optPBE-vdW gives Y6OsO12 (R-3) a DOS near EF (about ±0.4 eV) of 0.217 states/eV per atom, a near-EF spin polarization of 92.12 % and a maximum local spin moment of 1.366 μ_B. PBEsol+DMFT predicts that Fe3Ir2Ni5 (P3m1) (+3% uniaxial strain along [0001], other dimensions held) has a highest long-lived on-site d-electron moment in the paramagnetic (PM) phase of 2.206 μ_B and a largest instantaneous d-electron local moment of 2.574 μ_B.